DFT results

r2SCAN on HSE06 geometries run on β-trisilicon tetranitride, Tc_Si, charge 0, spin 1/2, about Cs symmetry, nucleus: Tc with 4 N at 1.87 to 2.02 Å, part of the defect and with the most spin (remark: transition-metal guests' couplings missed their lab check; the orbital term is left out, and may be large) finished: isotropic ⁹⁹Tc hyperfine coupling a = -303 MHz, axial ⁹⁹Tc hyperfine coupling b (A∥ = a + 2b) = -115 MHz